With HSE06 on r2SCAN geometries, we obtain for 4H-SiC (P63mc) with Ga on 6.25% of the Si sites (3.0×10²¹ cm⁻³) (periodic array of neutral dopants, site beside 4 C (hexagonal), at the undoped r2SCAN lattice, site symmetry 3m, no spin-orbit coupling) (remark: not checked against measurements; another form is close in energy, and other methods may prefer it; its carriers are neither clearly free nor bound; the valence band edge is ill-defined) a shift of the lowest minority-spin VBM-derived level upon doping of -0.262 eV, a minority-spin spectral weight of the lowest level of the split valence band edge of 47 %, a doping-induced shift of the second-lowest level of the split valence band edge (minority spin) of 0.787 eV and a minority-spin spectral weight of the second-lowest level of the split valence band edge of 49 %. Calculations on heavily gallium-doped 3C-SiC (F-43m, doping concentration 1.5×10²¹ cm⁻³, 3.12% Si-site substitution) (periodic array of neutral dopants, at the undoped r2SCAN lattice, no spin-orbit coupling) with LAK on r2SCAN geometries (remark: not checked against measurements) yield a dopant-induced energy shift of the lowest-lying state split from the valence-band edge of -0.574 eV, a spectral weight (SW) of the lowest of the levels split from the top of the valence band of 11 %, a shift caused by doping in the second lowest of the levels split from the top of the valence band of 0.147 eV and a VBM spectral weight (second split component from the bottom) of 87 %. With HSE06 on r2SCAN geometries, we obtain for Si3Ge (P-4m2) with N on 4.17% of the Si sites (1.5×10²¹ cm⁻³) (ordered alloy, periodic array of neutral dopants, site beside 4 Si, at the undoped r2SCAN lattice, site symmetry m, no spin-orbit coupling) (remark: not checked against measurements; another form is close in energy, and other methods may prefer it) a shift of the lowest minority-spin VBM-derived level upon doping of -0.121 eV, a minority-spin spectral weight of the lowest level of the split valence band edge of 57 %, a doping-induced shift of the second-lowest level of the split valence band edge (minority spin) of 0.005 eV and a minority-spin spectral weight of the second-lowest level of the split valence band edge of 24 %. With r²SCAN, we obtain for 4H-SiC (P63mc) doped with 7.6×10²⁰ cm⁻³ Sb (1.56% of the C sublattice) (periodic array of neutral dopants, site beside 4 Si (hexagonal), at the undoped r2SCAN lattice, site symmetry 3m, no spin-orbit coupling) (remark: not checked against measurements; another form is close in energy, and other methods may prefer it; the valence band edge is ill-defined) a dopant-induced energy shift of the lowest-lying state split from the valence-band edge of -0.202 eV, a spectral weight (SW) of the lowest of the levels split from the top of the valence band of 53 %, a shift caused by doping in the second lowest of the levels split from the top of the valence band of 0.327 eV and a VBM spectral weight (second split component from the bottom) of 43 %.